{"compound": "Ta2Nb7", "space_group": "C2/m", "system": "(100) biaxial strain, ε_∥ = +2%, ε_⊥ = 0", "method": "r²SCAN+SOC", "density of states within about 0.2 eV of the Fermi energy [states/eV per atom]": 1.460}
{"compound": "L21 YCu2In", "method": "DFT (LDA)", "density of states within about 0.2 eV of the Fermi energy [states/eV per atom]": 0.330, "⟨v_F⟩ [10⁵ m/s]": 6.694}